Calculated properties

1. Sc2S [#194]: r2SCAN volume 20.7 Å3/atom
2. CoO2F2 [#13]: r²SCAN+U+rVV10 shear modulus 11.7 GPa, Young modulus 30.4 GPa, Poisson's ratio ν 0.30, D_calc 3.15 g cm⁻³, K 19.4 GPa, elastic anisotropy index Aᵁ 7.0
3. SrIn7 [Fm-3m]: r2SCAN unscreened plasma frequency 6.93 eV, vF,rms 10.4 ×10⁵ m/s, ρ·λ 11.4 ×10⁻¹⁶ Ω m²
4. C7H5F2NO2 [#19]: r²SCAN with spin–orbit coupling valence-band spin splitting Δv 0.00 meV, conduction band spin-splitting energy 0.00 meV
5. CaCuF4 [I4/mcm]: r2SCAN shear modulus 38.5 GPa, Young modulus 101 GPa, Poisson's ratio ν 0.31, D_calc 3.99 g cm⁻³, K 86.9 GPa, elastic anisotropy index Aᵁ 0.16
6. CuNbHf [#129]: r2SCAN absorption cross section per unit volume of a small sphere in water from 400 to 700 nm 11 μm²/μm³, absorption cross section per unit volume of a small sphere in water from 700 to 1350 nm 5.5 μm²/μm³
7. Cs-I: r2SCAN (remark: metallic, and in good metals electrons carry most of the heat) ratio of bulk to shear moduli (K/G) 2.77, longitudinal wave velocity 1.24 km/s, transverse wave speed cT 0.61 km/s, average sound velocity 0.69 km/s, T_Debye 41 K, minimum phonon thermal conductivity 0.06 W/m-K [experiment: longitudinal speed of sound 1090 m/s (295 K), transverse speed of sound 590 m/s (bcc), Debye temperature 38 K (calorimetric, low-temperature limit)]
8. CdK2Br2F2 [#139]: r²SCAN+rVV10 principal EFG component Vzz at the Br site 16.6 ×10²¹ V/m², Br quadrupolar asymmetry parameter ηQ 0.00, magnitude of the Br quadrupole coupling constant 124 MHz, highest nuclear quadrupole resonance frequency of bromine 62.1 MHz, principal EFG component Vzz at the F site 7.32 ×10²¹ V/m², F quadrupolar asymmetry parameter ηQ 0.28
9. AlCa3Sb3 [#64]: r²SCAN+rVV10 principal EFG component Vzz at the Al site -0.77 ×10²¹ V/m², Al quadrupolar asymmetry parameter ηQ 0.12, magnitude of the Al quadrupole coupling constant 2.74 MHz, highest nuclear quadrupole resonance frequency of aluminum 0.820 MHz
10. Sc8IrPd2 [C2/m]: r2SCAN principal EFG component Vzz at the Pd site -8.59 ×10²¹ V/m², Pd quadrupolar asymmetry parameter ηQ 0.33, magnitude of the Pd quadrupole coupling constant 137 MHz, highest nuclear quadrupole resonance frequency of palladium 40.3 MHz
11. Sn4SiSe6 [Cc]: r²SCAN with spin–orbit coupling valence-band spin splitting Δv 39 meV, conduction band spin-splitting energy 94 meV
12. VMnSe4 [#10]: r²SCAN+rVV10 volume 20.8 Å3/atom
13. In2NiSc6 [#189]: r2SCAN principal EFG component Vzz at the Ni site 8.29 ×10²¹ V/m², Ni quadrupolar asymmetry parameter ηQ 0.00, magnitude of the Ni quadrupole coupling constant 32.5 MHz, highest nuclear quadrupole resonance frequency of nickel 16.2 MHz, principal EFG component Vzz at the In site 17.7 ×10²¹ V/m², In quadrupolar asymmetry parameter ηQ 0.00
14. WTeSe [#12]: r²SCAN+rVV10 W 5d PDOS per atom integrated over occupied states 5.0, centroid of the occupied W 5d PDOS (EF = 0) -3.29 eV, Te 5s PDOS per atom integrated over occupied states 1.8, centroid of the occupied Te 5s PDOS (EF = 0) -11.63 eV, Te 5p PDOS per atom integrated over occupied states 4.2, centroid of the occupied Te 5p PDOS (EF = 0) -3.28 eV
15. Rh2MnNa3Se6 [#12]: r2SCAN volume 20.7 Å3/atom
16. Sn2Cu4Sc3Si2 [#71]: r2SCAN mean Bader basin volume V_Bader of Sc 11.6 Å^3, mean Bader basin volume V_Bader of Cu 14.4 Å^3, mean Bader basin volume V_Bader of Sn 27.8 Å^3, mean Bader basin volume V_Bader of Si 18.4 Å^3
17. SrRhCuGe2 [I-4m2]: r2SCAN reflectance at a wavelength of 450 nm 44 %, reflectance at a wavelength of 550 nm 30 %, reflectance at a wavelength of 633 nm 41 %, reflectance at a wavelength of 650 nm 48 %
18. CuHf2N [#63]: r2SCAN theoretical electronic band gap Eg with SOC included 0.00 eV
19. CoSc6Sb2 [#189]: r2SCAN mean Bader basin volume V_Bader of Sc 13.9 Å^3, mean Bader basin volume V_Bader of Co 35.4 Å^3, mean Bader basin volume V_Bader of Sb 39.1 Å^3
20. RuMnSc [#74]: r2SCAN resistivity–mean free path product along the worst axis 19.2 ×10⁻¹⁶ Ω m²
21. Y2TeS [#160]: r²SCAN+rVV10 mean Bader basin volume V_Bader of Y 16.7 Å^3, mean Bader basin volume V_Bader of Te 37.7 Å^3, mean Bader basin volume V_Bader of S 27.8 Å^3
22. AuSc3N [#167]: r2SCAN interband ε2 at 3 eV 10, interband ε2 at 5 eV 8.8
23. C16H18N2O3 [#4]: r²SCAN+rVV10 energy above hull (E_hull) 166 meV per atom, cohesive energy 4.91 eV per atom, D_calc 1.42 g cm⁻³
24. Y2Au2Si3 [Cmcm]: r2SCAN Y 4d PDOS at EF (states/eV/Y atom) 0.43, Au 5d PDOS at EF (states/eV/Au atom) 0.078, Si 3p PDOS at EF (states/eV/Si atom) 0.16
25. ZnCuY2 [#123]: r2SCAN Bader partial charge averaged over Y sites 1.50 e, Bader partial charge averaged over Cu sites -1.57 e, Bader partial charge averaged over Zn sites -1.43 e
26. Cu2TeI4 [#87]: HSE06 theoretical bandgap energy 1.99 eV
27. Ga2Sr3P4 [#58]: r²SCAN+rVV10 enthalpy of formation -1.03 eV per atom
28. PdGa2Br8 [C2/m]: r²SCAN+rVV10 pressure coefficient of the band gap dE_g/dP -146 meV/GPa, theoretical derivative of the band gap with respect to ln V 1.45 eV, theoretical hydrostatic deformation potential of the lowest direct gap (dE/d ln V) 1.21 eV, K 9.9 GPa
29. PtCu6Au [P4/mmm]: r2SCAN real dielectric function ε1(633 nm) -13, absorptive part ε2 of the complex permittivity for 633 nm light 15
30. Mo3Hf [#71]: r2SCAN DOS at the Fermi level 0.58 per eV per atom
31. Cu4CaSi3 [#123]: r2SCAN volume 15.1 Å3/atom
32. C19H16BrOP [#4]: r²SCAN+rVV10 enthalpy of formation -0.02 eV per atom